Computed values

Co3MoN4 (R3m) by r2SCAN+DMFT at 600 K with a fixed double counting, paramagnetic -> band gap of the paramagnetic state from DMFT 0.0 eV, largest equal-time local moment along one axis in DMFT 1.66 μ_B, DMFT long-time local moment along one axis in the paramagnetic state, maximum over sites 0.63 μ_B
HfNbMn3Al (P63mc), double counting: fixed, bands: r2scan, kelvin: 600 by r2SCAN+DMFT at 600 K with a fixed double counting, paramagnetic -> band gap of the paramagnetic state from DMFT 0.0 eV, DMFT long-time local moment along one axis in the paramagnetic state, maximum over sites 0.86 μ_B, largest equal-time local moment along one axis in DMFT 2.22 μ_B
Fe2TiGa (Fm-3m), j: 1.0, double counting: fixed, bands: pbesol, kelvin: 600 by PBEsol+DMFT at 600 K with J = 1 eV and a fixed double counting, paramagnetic -> band gap of the paramagnetic state from DMFT 0.0 eV, DMFT mass enhancement 1.88, linear specific-heat coefficient γ (DMFT, per f.u.) 25.8 mJ/(mol K²), DMFT long-time local moment along one axis in the paramagnetic state, maximum over sites 0.74 μ_B, largest equal-time local moment along one axis in DMFT 1.97 μ_B
SrCaFe2As3P (Pm), double counting: fixed, bands: pbesol, kelvin: 600 by PBEsol+DMFT at 600 K with a fixed double counting, paramagnetic -> band gap of the paramagnetic state from DMFT 0.0 eV, DMFT mass enhancement 1.94, linear specific-heat coefficient γ (DMFT, per f.u.) 22.4 mJ/(mol K²), DMFT long-time local moment along one axis in the paramagnetic state, maximum over sites 0.95 μ_B, largest equal-time local moment along one axis in DMFT 2.06 μ_B
LiTiFeGa (F-43m), double counting: fixed, bands: r2scan, kelvin: 600 by r2SCAN+DMFT at 600 K with a fixed double counting, paramagnetic -> band gap of the paramagnetic state from DMFT 0.0 eV, DMFT long-time local moment along one axis in the paramagnetic state, maximum over sites 1.12 μ_B, largest equal-time local moment along one axis in DMFT 1.95 μ_B
BaTi2Sb2 (I4/mmm), double counting: fixed, bands: pbesol, kelvin: 600 by PBEsol+DMFT at 600 K with a fixed double counting, paramagnetic -> band gap of the paramagnetic state from DMFT 0.0 eV, DMFT mass enhancement 1.60, linear specific-heat coefficient γ (DMFT, per f.u.) 25.9 mJ/(mol K²), DMFT long-time local moment along one axis in the paramagnetic state, maximum over sites 0.64 μ_B, largest equal-time local moment along one axis in DMFT 1.76 μ_B
Mn2NbSn (Fm-3m), double counting: fixed, bands: r2scan, kelvin: 600 by r2SCAN+DMFT at 600 K with a fixed double counting, paramagnetic -> band gap of the paramagnetic state from DMFT 0.0 eV, DMFT long-time local moment along one axis in the paramagnetic state, maximum over sites 0.96 μ_B, largest equal-time local moment along one axis in DMFT 2.20 μ_B
TiTaMn4 (P63mc), double counting: fixed, bands: pbesol, kelvin: 600 by PBEsol+DMFT at 600 K with a fixed double counting, paramagnetic -> band gap of the paramagnetic state from DMFT 0.0 eV, DMFT mass enhancement 1.87, linear specific-heat coefficient γ (DMFT, per f.u.) 53.3 mJ/(mol K²), long-time local moment from DMFT 1.01 μ_B, equal-time local moment from DMFT 2.3 μ_B
Mn2SbAs (P-6m2), double counting: fixed, bands: r2scan, kelvin: 600 by r2SCAN+DMFT at 600 K with a fixed double counting, paramagnetic -> band gap of the paramagnetic state from DMFT 0.0 eV, DMFT long-time local moment along one axis in the paramagnetic state, maximum over sites 3.30 μ_B, largest equal-time local moment along one axis in DMFT 3.52 μ_B
Nb3V2Mn7 (R3m) by r2SCAN+DMFT at 600 K with a fixed double counting, paramagnetic -> band gap of the paramagnetic state from DMFT 0.0 eV, largest equal-time local moment along one axis in DMFT 3.45 μ_B, DMFT long-time local moment along one axis in the paramagnetic state, maximum over sites 3.18 μ_B
Fe3Ga4Al3 (Im-3m), double counting: fixed, bands: pbesol, kelvin: 600 by PBEsol+DMFT at 600 K with a fixed double counting, paramagnetic -> band gap of the paramagnetic state from DMFT 0.0 eV, DMFT mass enhancement 2.11, linear specific-heat coefficient γ (DMFT, per f.u.) 38.1 mJ/(mol K²), DMFT long-time local moment along one axis in the paramagnetic state, maximum over sites 0.94 μ_B, largest equal-time local moment along one axis in DMFT 1.88 μ_B
Y2Rh3Si5 (C2/c) by PBEsol+DMFT at 600 K with a fixed double counting, paramagnetic -> band gap of the paramagnetic state from DMFT 0.0 eV, DMFT mass enhancement 1.06, linear specific-heat coefficient γ (DMFT, per f.u.) 9.3 mJ/(mol K²), largest equal-time local moment along one axis in DMFT 1.18 μ_B, DMFT long-time local moment along one axis in the paramagnetic state, maximum over sites 0.10 μ_B; vs lab value: Y2Rh3Si5 (Ibam): band gap = 0 eV (a metal, no gap)